Computed values

Compound; Space group; Case; Theory; Remark; Result
Y3Cu4Zn2; C2/m; (110) slab, 15.5 Å film; r2SCAN; -; surface energy 1.27 J/m²
Sr2Pt3NiAl4; P-4m2; neutral vacancy on the Al sublattice (V_Al) (site 2 of 3), 30-atom cell, from the pure elements; PBEsol; -; defect formation energy 2.21 eV
YSc2Rh3; P4/mmm; Au replacing Rh (Au_Rh) (13-fold site), 1 in 12; vdW-DF3-opt2; doubtful: it includes the strain energy of another functional's geometry; substitution energy 0.36 eV
PdPb2; -; (100) slab, about 14 Å thick, with In for the outermost Pb; r²SCAN+SOC; -; density of states within about 0.2 eV of the Fermi level 0.531 states/eV per atom
Sc6AlN7; R-3; neutral N vacancy (next to 1 Al and 5 Sc), 28-atom cell, from the pure elements; MACE-MPA-0 (machine-learned potential); -; defect formation energy 3.14 eV
Sc2Fe3Si; P6_3/mmc; -; PBEsol; -; "density of states within about 0.4 eV of the Fermi level 0.794 states/eV per atom; spin polarisation near the Fermi level -4.96 %; largest spin moment on one atom 1.440 μB"
Ni7GaAs2; I4/mmm; -; BEEF-vdW; doubtful: it includes the strain energy of another functional's geometry; energy of formation -0.22 eV per atom
Pt5S2Se6Te2; Cm; -; rVV10; -; density of states within about 0.4 eV of the Fermi level 0.307 states/eV per atom